Simulation summary

Q: What does r²SCAN+rVV10 give for RbMgAlCl6 in P-31c, trigonal?
A: The occupation n_4p per Rb atom is 6.0, the occupied Rb 4p band center relative to the valence band maximum is -8.34 eV, the occupation n_3p per Al atom is 1.5, the occupation n_3p per Cl atom is 5.6 and the occupied Cl 3p band center relative to the valence band maximum is -1.32 eV.

Task: estimate the DFT-r2SCAN result for Ti3TaC2As2 in P3m1, trigonal.
Answer: orbital-resolved DOS at E_F for Ti 3d (eV⁻¹ per Ti atom) 0.77, orbital-resolved DOS at E_F for Ta 5d (eV⁻¹ per Ta atom) 0.65, orbital-resolved DOS at E_F for C 2p (eV⁻¹ per C atom) 0.092, orbital-resolved DOS at E_F for As 4s (eV⁻¹ per As atom) 0.016 and orbital-resolved DOS at E_F for As 4p (eV⁻¹ per As atom) 0.30

Task: estimate the DFT-HSE06 result for Eu4OBr6 in P63mc, hexagonal.
Answer: calculated E_gap 3.12 eV

Q: What does r²SCAN+rVV10 give for CsSb2 in C2/m?
A: The enthalpy of formation is -0.41 eV/atom.

Q: What does DFT-r2SCAN give for SrPdPtSn2 in I-4m2?
A: The volume per atom is 23.9 Å³ per atom.

Q: What does DFT-r2SCAN give for LiCaLaS3 in Pnma, orthorhombic?
A: The electron DOS effective mass is 1.0 mₑ, the effective DOS N_c (T = 300 K) is 2.7e+19 cm⁻³, the ΔE to next CB is 0.27 eV, the effective mass of a hole (m*_h) is 1.1 mₑ, the hole density-of-states effective mass is 1.2 mₑ and the N_v at 300 K is 3.3e+19 cm⁻³.

Task: estimate the DFT-r2SCAN result for BaMg4AuZn2 in R-3m, rhombohedral.
Answer: mean atoms-in-molecules (AIM) basin volume for Ba 33.6 Å³, mean atoms-in-molecules (AIM) basin volume for Mg 10.7 Å³, mean atoms-in-molecules (AIM) basin volume for Au 41.6 Å³ and mean atoms-in-molecules (AIM) basin volume for Zn 37.7 Å³

Task: estimate the r²SCAN+rVV10 result for Tl4USe5 in I4/m, tetragonal.
Answer: U–Se nearest-neighbor distance 2.63 Å and Tl–Se nearest-neighbor distance 3.10 Å

Q: What does r²SCAN+rVV10 give for C8H20Cl2CoN4O4 in P-1, triclinic?
A: The energy above the convex hull is 333 meV per atom, the atomization energy per atom is 4.03 eV/atom and the ρ_calc is 1.63 g cm⁻³.

Task: estimate the r²SCAN+rVV10 result for SrBSe3 in P21/c, monoclinic.
Answer: mean atoms-in-molecules (AIM) basin volume for Sr 19.9 Å³, mean atoms-in-molecules (AIM) basin volume for B 8.5 Å³ and mean atoms-in-molecules (AIM) basin volume for Se 32.5 Å³

Task: estimate the DFT-r2SCAN result for Fe2MnAl in P4/mmm.
Answer: enthalpy of formation -0.15 eV/atom

Q: What does DFT-r2SCAN give for Ba2Pd5Ge4 in Cmce, orthorhombic?
A: The average Ba Bader charge is 1.32 e, the average Pd Bader charge is -0.53 e and the average Ge Bader charge is 0.01 e.

Task: estimate the DFT-r2SCAN result for Mg8Pd2Sn in Imm2, orthorhombic.
Answer: ρ_calc 3.95 g cm⁻³

Q: What does DFT-r2SCAN give for PtSnSb in P2/m?
A: The stiffness matrix element C44 is 27.9 GPa, the stiffness matrix element C55 is 67.9 GPa, the stiffness matrix element C66 is 50.2 GPa, the stiffness matrix element C15 is 2.7 GPa, the stiffness matrix element C25 is 0.2 GPa and the stiffness matrix element C35 is 1.4 GPa.

Task: estimate the DFT-r2SCAN result for Cs2Au3H6 in C2/m, monoclinic.
Answer: average Cs Bader charge 0.82 e, average Au Bader charge -0.17 e and average H Bader charge -0.19 e

Task: estimate the r²SCAN+rVV10 result for NaYbSe2 in P63/mmc, hexagonal.
Answer: Yb–Se nearest-neighbor distance 2.83 Å and Na–Se nearest-neighbor distance 3.02 Å

Q: What does DFT-r2SCAN give for ternary skutterudite Ge3Ir2Se3?
A: The average Ge Bader charge is 0.70 e, the average Ir Bader charge is -0.37 e and the average Se Bader charge is -0.46 e.

Task: estimate the DFT-r2SCAN result for Mg4Rh2Ag in R-3m, rhombohedral.
Answer: imaginary dielectric function ε_2 (interband only) at 0.5 eV 61, imaginary dielectric function ε_2 (interband only) at 0.75 eV 65, imaginary dielectric function ε_2 (interband only) at 1 eV 31, imaginary dielectric function ε_2 (interband only) at 1.25 eV 27, imaginary dielectric function ε_2 (interband only) at 1.5 eV 23 and imaginary dielectric function ε_2 (interband only) at 2 eV 14

Task: estimate the DFT-r2SCAN result for Sr6MgAu2 in Immm, orthorhombic.
Answer: net spin moment 0.00 Bohr magnetons per atom

Task: estimate the r²SCAN+rVV10 result for K4LaNp3S8 in R-3m, rhombohedral.
Answer: magnitude of the Np spin magnetic moment with spin-orbit coupling 3.52 Bohr magnetons and total spin moment M_spin with spin–orbit coupling (SOC) 11.63 μB per formula unit

Task: estimate the r²SCAN+U result for Na2BaNpCl8 in P2/m.
Answer: volume per atom 31.1 Å³ per atom

Q: What does DFT-r2SCAN give for La6Ag5Au in Cmmm, orthorhombic?
A: The perceptual lightness L* is 79, the CIELAB a* is -9, the CIELAB yellow-blue coordinate b* is 8 and the metric chroma C*_ab is 12.

Q: What does DFT-r2SCAN give for Zr3Rh2PdAl3 in P-62m, hexagonal?
A: The B_0 is 155 GPa.

Q: What does DFT-r2SCAN give for Li2AgUSe4 in P2/m, monoclinic?
A: The magnitude of the U spin magnetic moment with spin-orbit coupling is 1.46 Bohr magnetons.

Task: estimate the DFT-r2SCAN result for tribasic magnesium phosphate-III.
Answer: electron DOS effective mass 0.48 mₑ, effective DOS N_c (T = 300 K) 8.3e+18 cm⁻³, ΔE to next CB 1.98 eV, effective mass of a hole (m*_h) 28 mₑ, hole density-of-states effective mass 20 mₑ and N_v at 300 K 2.2e+21 cm⁻³

Task: estimate the DFT-r2SCAN result for Sr2CaPd3As4 in P-4m2.
Answer: density of electronic states at ε_F 0.39 per eV per atom

Task: estimate the DFT-r2SCAN result for Sr2YNi9 in R-3m.
Answer: J_s 0.17 T and spin polarisation at the Fermi level -46 %

Task: estimate the DFT-r2SCAN result for Co4NiIn5 in P4/mmm.
Answer: orbital-resolved DOS at E_F for Ni 3d (eV⁻¹ per Ni atom) 0.44, orbital-resolved DOS at E_F for Co 3d (eV⁻¹ per Co atom) 0.82, orbital-resolved DOS at E_F for In 5s (eV⁻¹ per In atom) 0.022 and orbital-resolved DOS at E_F for In 5p (eV⁻¹ per In atom) 0.15

Task: estimate the r²SCAN+SOC result for Cs2RbGa9 in I-4m2.
Answer: r2SCAN band gap with spin-orbit coupling 0.35 eV

Task: estimate the DFT-r2SCAN result for Ba2Pd6BiAs in R-3m, rhombohedral.
Answer: B_0 78 GPa

Task: estimate the DFT-r2SCAN result for LaCu5Si3 in Cmcm.
Answer: occupation n_3p per Si atom 3.3 and centre of gravity of the occupied Si 3p states with respect to the Fermi energy -3.57 eV

Q: What does DFT-r2SCAN give for WNi9Ge2 in P4/mmm, tetragonal?
A: The worst-axis ρ_0λ is 31.7 ×10⁻¹⁶ Ω m².